r2SCAN predicts that La3AuN in Pnma has a volumetric mass density of 8.11 g/cm^3, a signed distance to the hull of all other phases (positive above) of -34 meV/atom, a cohesive energy of the solid of 5.03 eV per atom and a density of states at the Fermi energy of 0.56 per eV per atom. r2SCAN+rVV10 predicts that RbCu2Sb2 in C2/m has a volumetric mass density of 5.96 g/cm^3, a cohesive energy of the solid of 3.15 eV per atom and a density of states at the Fermi energy of 0.27 per eV per atom. r2SCAN gives chalcopyrite cadmium tin phosphide a volumetric mass density of 4.77 g/cm^3, a signed distance to the hull of all other phases (positive above) of -27 meV/atom and a cohesive energy of the solid of 2.95 eV per atom. Measurements on CdSnP2 (I-42d) find a density of 4.85 g/cm³ (chalcopyrite, 298 K, X-ray). r2SCAN+rVV10 predicts that orthorhombic WAl6 in No. 63 has a volumetric mass density of 4.93 g/cm^3, a signed distance to the hull of all other phases (positive above) of 132 meV/atom, a cohesive energy of the solid of 4.42 eV per atom and a density of states at the Fermi energy of 0.36 per eV per atom. r2SCAN gives MnFe4Si3 in Amm2 a volumetric mass density of 6.49 g/cm^3, a signed distance to the hull of all other phases (positive above) of 15 meV/atom, a cohesive energy of the solid of 4.76 eV per atom and a density of states at the Fermi energy of 0.60 per eV per atom. r2SCAN+rVV10 predicts that orthorhombic K2WSe4 (potassium tetraselenotungstate) in No. 62 has a volumetric mass density of 4.45 g/cm^3, a signed distance to the hull of all other phases (positive above) of -48 meV/atom and a cohesive energy of the solid of 3.95 eV per atom. r2SCAN gives tetragonal TiRh4In3 in No. 139 a volumetric mass density of 10.44 g/cm^3, a signed distance to the hull of all other phases (positive above) of 1 meV/atom, a cohesive energy of the solid of 4.85 eV per atom and a density of states at the Fermi energy of 0.47 per eV per atom. r2SCAN gives tetragonal NbW4Si10 in No. 139 a volumetric mass density of 9.01 g/cm^3, a signed distance to the hull of all other phases (positive above) of 20 meV/atom, a cohesive energy of the solid of 6.00 eV per atom and a density of states at the Fermi energy of 0.15 per eV per atom. r2SCAN gives cubic Cu3PSe4 (copper selenophosphate) in No. 215 a volumetric mass density of 5.44 g/cm^3, a signed distance to the hull of all other phases (positive above) of 35 meV/atom, a cohesive energy of the solid of 3.32 eV per atom and a density of states at the Fermi energy of 0.25 per eV per atom. r2SCAN gives orthorhombic CaIrZn3 in No. 62 a volumetric mass density of 7.43 g/cm^3, a signed distance to the hull of all other phases (positive above) of 66 meV/atom, a cohesive energy of the solid of 3.05 eV per atom and a density of states at the Fermi energy of 0.38 per eV per atom. r2SCAN+rVV10 predicts that Pb3TeSe2 in P-3m1 has a volumetric mass density of 8.18 g/cm^3, a signed distance to the hull of all other phases (positive above) of 7 meV/atom and a cohesive energy of the solid of 3.45 eV per atom. r2SCAN+U predicts that MgNi7Sn8(BO3)16 in R-3 has a volumetric mass density of 5.09 g/cm^3 and a signed distance to the hull of all other phases (positive above) of 0 meV/atom.